low-density a-InGaZnO4 (ρ = 5.53 g/cm³), O atom (bonded to 2 In, 1 Ga and 1 Zn; to 1 In, 1 Ga and 1 Zn without the defect; 2.55 Å from the defect) at an O vacancy (charge +2; the missing O was bonded to 1 In, 1 Ga and 2 Zn; nearest metals Ga at 2.4 Å, In at 2.5 Å, Zn at 2.5 Å, Zn at 2.8 Å and Ga at 3.2 Å) / DFT (r2SCAN) (remark: such values missed their lab check; a learned potential made the glass) / oxygen-17 quadrupolar coupling C_Q -2.91 MHz / η (EFG) 0.83